First-principles data

La₃O₄Te₄Y [C2, monoclinic]; r2SCAN; mean interatomic distance between lanthanum and its 4 nearest neighbouring atoms 2.479 Å; mean interatomic distance between yttrium and its 4 nearest neighbouring atoms 2.349 Å
AcBa₂I₂LaO₄ [Amm2, orthorhombic]; r2SCAN; mean interatomic distance between lanthanum and its 4 nearest neighbouring atoms 2.330 Å